{"compound": "In3Ga2Te5", "space_group": "C2/m", "system": "(010) surface, 8.5 Å film", "method": "HSE06", "work function [eV]": 4.63}
{"compound": "SrMg2Rh(11-20) surface", "space_group": "R3m", "system": "4.6 Å film", "method": "HISS", "remark": "doubtful", "work function [eV]": 3.08}
{"compound": "TiCo5", "space_group": "Cmmm", "system": "(100) surface, 3.5 Å film", "method": "PBEsol", "remark": "doubtful", "work function [eV]": 4.26}
{"compound": "HfRuSi(1 0 0) surface", "space_group": "Pnma", "system": "9.5 Å film", "method": "HSE06", "work function [eV]": 4.78}
{"compound": "Au5Zn2Al2(0 0 1) surface", "space_group": "C2/m", "system": "5.2 Å film", "method": "HSE12s", "remark": "doubtful", "work function [eV]": 4.59}
{"compound": "MgMnRhPt", "system": "thin (110)-oriented layer, about 9 Å thick, with Cd for the outermost Mg", "method": "r2SCAN", "work function [eV]": 4.49}
{"compound": "Nb11Mo(0 1 0) surface", "space_group": "Cmmm", "system": "13.8 Å film", "method": "PBEsol", "work function [eV]": 4.61}
{"compound": "Nb3B2(1 0 1) surface", "space_group": "P4/mbm", "system": "4.3 Å film", "method": "HSE06", "work function [eV]": 3.69, "experiment": "Nb3B2 (P4/mbm): work function = 3.35 eV (extrapolated to 0 K from linear high-temperature dependence)"}
{"compound": "V2HfMoO8", "space_group": "Cmm2", "system": "(010) surface, 10.0 Å film", "method": "r2SCAN", "work function [eV]": 5.15}
{"compound": "Hf4TiZn5(1 1 0) surface", "space_group": "P4/mmm", "system": "4.6 Å film", "method": "r2SCAN", "work function [eV]": 4.31}
{"compound": "ScZr2Co", "system": "thin (100)-oriented layer, about 9 Å thick (on the ordered crystal's own axes), with Ir for the outermost Co", "method": "LDA", "work function [eV]": 3.89}
{"compound": "WCo2Ni(1 0 0) surface", "space_group": "I4/mmm", "system": "9.0 Å film", "method": "TM", "work function [eV]": 4.89}
{"compound": "Pt3Cu4(1 0 0) surface", "space_group": "C2/m", "system": "10.4 Å film", "method": "MGGAC", "work function [eV]": 4.83}
{"compound": "YRh2Sn(1 0 0) surface", "space_group": "I4/mmm", "system": "4.5 Å film", "method": "r²SCAN+SOC", "work function [eV]": 3.47}
{"compound": "AgAl", "system": "thin (100)-oriented layer, about 9 Å thick ({110} on the underlying cubic axes), with Sn for the outermost Al", "method": "HSE06", "work function [eV]": 4.20}
{"compound": "Pd8Si2S(1 1 0) surface", "space_group": "C2/m", "system": "7.6 Å film", "method": "HSE06", "remark": "doubtful: the cells may differ in a second way, such as a distortion that only some of them made, so their differences needn't come from the stated change", "work function [eV]": 5.00}
{"compound": "LaRuFeSi2(1 0 0) surface", "space_group": "I-4m2", "system": "6.2 Å film", "method": "PBEsol", "work function [eV]": 3.96}
{"compound": "HfAu5(1 0 0) surface", "space_group": "C2/m", "system": "4.4 Å film", "method": "HSE12s", "work function [eV]": 4.69}
{"compound": "Zr2FeIn", "system": "(110) film, about 9 Å thick (on the ordered crystal's own axes), with Al for the outermost In", "method": "HSE06", "work function [eV]": 4.15}
{"compound": "HfAgZn(1 1 0) surface", "space_group": "I4mm", "system": "10.8 Å film", "method": "LDA", "work function [eV]": 4.37}
{"compound": "V4WRu(1 0 1) surface", "space_group": "P4/mmm", "system": "11.3 Å film", "method": "r2SCAN", "work function [eV]": 3.88}
{"compound": "TaSn2", "space_group": "Fddd", "system": "(100) surface, 8.4 Å film", "method": "HSE06", "work function [eV]": 4.15}
{"compound": "Sc4IrBi2(1 0 1) surface", "space_group": "I4/mcm", "system": "12.3 Å film", "method": "r²SCAN+rVV10+SOC", "work function [eV]": 3.68}
{"compound": "FeIn2S4(1 0 1) surface", "space_group": "I-42m", "system": "14.8 Å film", "method": "PBEsol", "work function [eV]": 5.01}